Task: estimate the DFT-LDA result for AsP3Sc4 [Pm-3m, #221].
Answer: energy of mixing ΔE_mix (reference states: ScAs and ScP, both in space group Fm-3m) 8.222 meV per atom